{"compound": "Ni3PtSi4Ti4", "space_group": "Pm, No. 6", "method": "r²SCAN", "unit-cell parameter a [Å]": 6.189, "lattice constant b [Å]": 3.677, "lattice parameter c [Å]": 7.077}